1. KAg<sub>2</sub>AsO<sub>4</sub> in I-42m, #121: r2SCAN ordinary index of refraction n<sub>o</sub> (E ⊥ c) 1.959, refractive index for light polarized along the c axis 1.898
2. Ga<sub>4</sub>SnSb<sub>2</sub>Te in I-42m, #121: r2SCAN+rVV10 average on-site harmonic force constant for gallium 121 N/m, average on-site harmonic force constant for tin 159 N/m, average on-site harmonic force constant for antimony 149 N/m, average on-site harmonic force constant for tellurium 108 N/m
3. Ba<sub>2</sub>SnS<sub>3</sub>F<sub>2</sub> in Pnma, #62: r2SCAN phonon cut-off frequency ν<sub>max</sub> 420 cm-1, average phonon wavenumber 179 cm-1, Debye temperature θ<sub>D</sub> from the average phonon frequency 343 K, maximum phonon gap 23 cm-1, vibrational energy at 0 K 33.2 meV atom⁻¹, specific isochoric heat capacity c<sub>v</sub> at T = 298 K 0.351 kJ/(kg K)
4. Cu<sub>6</sub>TaNbS<sub>8</sub> in P-4m2, #115: r2SCAN 11 component of the elastic stiffness tensor in Voigt notation 76.9 GPa, 12 component of the elastic stiffness tensor in Voigt notation 36.7 GPa, 13 component of the elastic stiffness tensor in Voigt notation 14.8 GPa, 33 component of the elastic stiffness tensor in Voigt notation 99.0 GPa, 44 component of the elastic stiffness tensor in Voigt notation 20.1 GPa, 66 component of the elastic stiffness tensor in Voigt notation 42.1 GPa